DFT results

We ran DFT-r2SCAN on orthorhombic InPd4As3 in No. 44 and found that its shear modulus is 27.6 GPa and its Young's modulus E is 77.3 GPa.
We ran DFT-r2SCAN on cubic NbCsN2 in No. 227 and found that its shear modulus is 34 GPa and its Young's modulus E is 91 GPa.
When orthorhombic ZnO2H2 in No. 19 is calculated with r2SCAN+rVV10, the shear modulus is 16 GPa and the Young's modulus E is 45 GPa.
When Al2SbAs in P-4m2 is calculated with r2SCAN+rVV10, the shear modulus is 38 GPa and the Young's modulus E is 95 GPa.
When orthorhombic Ge3Se4 in No. 19 is calculated with r2SCAN+rVV10, the shear modulus is 12 GPa and the Young's modulus E is 32 GPa.
When Ca2FeH6 in Fm-3m is calculated with DFT-r2SCAN, the shear modulus is 49 GPa and the Young's modulus E is 118 GPa.
When orthorhombic BaSiN2 in No. 64 is calculated with DFT-r2SCAN, the shear modulus is 41 GPa and the Young's modulus E is 108 GPa.
When cubic PtTi3N in No. 221 is calculated with DFT-r2SCAN, the shear modulus is 113 GPa and the Young's modulus E is 289 GPa.
When Y2CTe in P63/mmc is calculated with DFT-r2SCAN, the shear modulus is 61.5 GPa and the Young's modulus E is 151 GPa.
We ran r2SCAN+rVV10 on orthorhombic ZnBaOS in No. 63 and found that its shear modulus is 41 GPa and its Young's modulus E is 103 GPa.
When CrO(PO4) in P4/n is calculated with r2SCAN+U+rVV10, the shear modulus is 47 GPa and the Young's modulus E is 110 GPa.
We ran DFT-r2SCAN on tetragonal K2SiN2 in No. 122 and found that its shear modulus is 84 GPa and its Young's modulus E is 203 GPa.